DFT results

We ran HISS on ordered Hf0.5Zr0.5Ge (010) (No. 26) (thickness t = 10.7 Å) and found that its calculated band gap is 0.00 eV.
When Pt2Ga2Al (No. 164) is calculated with rev-vdW-DF2, the density of states within about 0.2 eV of the Fermi energy is 0.216 states/eV per atom.
We ran MS0 on Mg3Sc4Rh (No. 123) and found that its density of states within about 0.4 eV of the Fermi energy is 0.796 states/eV per atom.
We ran r2SCAN on In2AlNAs2 (100) (No. 119) (thickness t = 5.9 Å) and found that its calculated band gap is 0.19 eV.
When a substitutional platinum impurity at the chromium site in CrGa2AlO6 (No. 146) (1 out of 4) is calculated with PBEsol, the calculated widest gap in the density of states around E_F is 1.314 eV and the calculated energy gap between occupied and unoccupied states is 0.000 eV.
When KNaTeBr6 (No. 149) is calculated with PBEsol, the volume per atom is 36.1 Å3/atom.
We ran r2SCAN on Co4NiSi5 (No. 83) (remark: doubtful: the cell may not be fully relaxed) and found that its lattice constant a is 6.301 Å and its length of lattice vector c is 2.649 Å.
We ran r²SCAN+rVV10 on a substitutional aluminum impurity at the beryllium site in K2SrBe2F8 (No. 166) (1 out of 8) and found that its substitutional energy is 3.62 eV.
We ran r2SCAN on a neutral copper-on-platinum antisite (next to 4 Cu and 8 Pt) in L13 Pt3Cu (in the copper-rich limit, using a cell of 32 atoms) and found that its ΔE_f is -0.16 eV.
When a neutral Zn vacancy in PtCu6Zn (P4/mmm) (32-atom cell) is calculated with HSEsol, the density of states within about 0.4 eV of the Fermi energy is 0.214 states/eV per atom.
When Ca3LaY4C16 (No. 107) is calculated with r2SCAN, the volume per atom is 14.9 Å3/atom.
When the (10-10) surface of Ru2Rh (P-3m1) (9.3 Å film) is calculated with r2SCAN, the density of states within about 0.2 eV of the Fermi energy is 1.349 states/eV per atom.